Calculated properties

According to PBEsol on HSE06 geometries, a pair made of an O dopant on a C site and a Ga dopant on a Si site (O_{C}–Ga_{Si}) in 4H-SiC (4H polytype, charge 0, spin 1/2, on the hexagonal site of Si and the quasi-cubic site of C, about C1 symmetry, nucleus: C with 4 Si at 1.88 to 1.89 Å, 4.58 Å from the atom with the most spin) has a carbon-13 contact hyperfine coupling of 30.4 MHz, an anisotropic ¹³C HFC A_aniso (A∥ = A_iso + 2A_aniso) of 1.16 MHz and a spin-up minus spin-down electron count in the atom's Voronoi cell of 0.017 electrons.

According to PBEsol on HSE06 geometries, a pair made of Sn at a substitutional site and Mg at a substitutional site (Sn_{C}–Mg_{C}) in cubic diamond (C) (charge +1, spin 1/2, about Cs symmetry, nucleus: C with 3 C at 1.50 to 1.52 Å and 1 Sn at 1.99 Å, with the most spin, mean of 2 alike) has a carbon-13 contact hyperfine coupling of 18.5 MHz, an anisotropic ¹³C HFC A_aniso (A∥ = A_iso + 2A_aniso) of 16.6 MHz and a spin-up minus spin-down electron count in the atom's Voronoi cell of 0.136 electrons.